Simulation summary

[OFR2] ScAlGe (I4/mmm), (001) surface plane, 13.7 Å film: DOS within ~0.2 eV of E_F = 0.445 states/eV per atom
[r²SCAN] MgScAu2, (110) film, about 9 Å thick, with Zn for the outermost Au: DOS within ~0.2 eV of E_F = 0.639 states/eV per atom
[PBEsol+SOC] PbFCl-type CeOCl (P4/nmm), (100) surface, 4.0 Å film: DOS within ~0.2 eV of E_F = 2.401 states/eV per atom, largest on-site spin moment = 0.887 μ_B, maximum on-site orbital magnetic moment (absolute value) = 0.996 μ_B
[mTASK] Zr₂AuAg (I4/mmm), (100) surface plane, 4.2 Å film (remark: doubtful): DOS within ~0.2 eV of E_F = 0.885 states/eV per atom
[r²SCAN] Ru₂Co₂NiAl₅ (Amm2), (010) surface plane, 8.1 Å film: DOS within ~0.2 eV of E_F = 0.471 states/eV per atom, spin polarization near the Fermi level = 14.74 %, largest on-site spin moment = 1.423 μ_B
[r²SCAN] La₄Te₃S (R3̄m), (112̄0) surface plane, 4.4 Å film (remark: doubtful): DOS within ~0.2 eV of E_F = 0.988 states/eV per atom
[r²SCAN] Y2Cu2Ga (Immm), (100) surface, 6.2 Å film: DOS within ~0.2 eV of E_F = 0.825 states/eV per atom
[r²SCAN-L] In₃Se₄ (C2/m): DOS within ~0.2 eV of E_F = 0.189 states/eV per atom